Computed values

Q: What does harmonic transition-state theory on rev-vdW-DF2 give for the reaction H2O* + Cl* → HCl* + OH* on Al/Ni-terminated NiAl(110) (remark: this method missed its lab check on barriers)?
A: The 300 °C reverse rate constant per site at unit coverages, log10(k/s⁻¹) is 11.2.

Task: estimate the rev-vdW-DF2//r2SCAN+rVV10 result for the reaction HfCp(NMe2)3 → Hf(C5H5)(NMe2)2* + NMe2* (HfCp(NMe2)3 = (cyclopentadienyl)tris(dimethylamido)hafnium) at a full inhibitor layer of 3-hexyne (bound by hexyne → C6H9* + ½ H2; 3.2 per nm²) on clean Ru(0001) surface (surface cell area 1.57 nm²) (remark: not checked against measurements; from a constrained structure, not a true saddle; the inhibitors move aside, over an unknown barrier).
Answer: saddle-point energy relative to the isolated reactants 3.09 eV, activation energy E_a referenced to the adsorbed state 3.81 eV and E_TS(inhibited) − E_TS(uninhibited), each at its best site 4.86 eV

Q: What does PBE0-D3(BJ)//ωB97X-D3(BJ) give for the reactant complex of the gas-phase ligand exchange ScCp2Cl + AlH3 → ScHCp2 + AlH2Cl (singlet spin state) (remark: not checked against measurements)?
A: The ΔH(298 K) relative to separated reactants is -84.0 kJ/mol.

Q: What does r2SCAN-D4//ωB97X-D3(BJ) give for the gas-phase ion-pair formation e⁻ + InMe2(O2CH) → InMe2⁺ + O2CH⁻ + e⁻ (remark: not checked against measurements)?
A: The thermochemical threshold at 0 K is 7.06 eV.

Task: estimate the r2SCAN-D4//ωB97X-D3(BJ) result for gaseous RuOF2⁻ (doublet, anion of: difluorooxoruthenium).
Answer: electronic spin-state splitting E_quartet − E_doublet 0.06 eV

Q: What does r²SCAN give for the Σ3 (111)[1-10] symmetric tilt grain boundary in bcc Mo (tension normal to the boundary at 0 K, lateral lattice fixed, 30-site bicrystal, minimum width 4.5 Å, boundary spacing 14 Å, 450 eV cutoff) (remark: not checked against measurements; usually a few % past an instability)?
A: The ideal tensile strength (maximum normal stress) is 38.1 GPa.

Task: estimate the HSE06 result for the F–As complex (Fᵢ–As_Si) in low quartz (SiO₂) (charge -1, spin 1/2, about C1 symmetry, nucleus: O with 1 Si at 1.60 Å and 1 As at 1.86 Å, 1.86 Å from the atom with the most spin) (remark: this charge is never the stable one).
Answer: p-orbital spin population in the atom's PAW sphere 0.104 electrons

Q: What does HSE06 + transition-state theory with r2SCAN prefactors give for V_O in amorphous In-Ga-Zn-O (In:Ga:Zn = 1:1:4 at. ratio) (156-atom cell, configuration 6) (remark: a learned potential made the glass; not checked against measurements; corrected for the glass's own relaxation)?
A: The lg(D / cm² s⁻¹) at 100 °C for q = +2 is -24.9, the lg(D / cm² s⁻¹) at 200 °C for q = +2 is -20.0, the lg(D / cm² s⁻¹) at 300 °C for q = +2 is -16.8 and the lg(D / cm² s⁻¹) at 400 °C for q = +2 is -14.5.